DFT results

PBEsol gives cubic Cd1 Ga2 S4 (#227) (cell parameters taken from CdIn2S4) (remark: doubtful) a static εr of 23.1. In experiments on unstrained Cd1 Ga2 S4 (I-4), the static permittivity is 12.3 (in the basal plane, 300 K). PBEsol predicts that α-LiFeO2-type LiInO2 (+1.2% biaxial strain parallel to (001)) has a static εr of 23.7. PBE+D3(BJ) predicts that InOBr (Pmmn) (+4.5% uniaxial strain along [010]) has a static εr of 8.4. PBEsol predicts that hexagonal Li1 S1 (#194) (remark: doubtful) has a static εr of 11.5. PBE+D3(BJ) gives Sn2S3Se (P3m1) (at 0.5 GPa) (remark: doubtful) a static εr of 16.9. PBE gives rocksalt CsBr (#225) a static εr of 6.1. In experiments on CsBr (CsCl structure, Pm-3m), the static permittivity is 6.38 (298 K, at 1.6 kHz). PBE gives wurtzite GaN (P63mc) a static εr of 10.8. When it is measured, the static permittivity is 8.9 (wurtzite, 298 K). PBEsol predicts that rhombohedral ordered Ga0.5In0.5N (#166) (remark: doubtful) has a static εr of 49.3.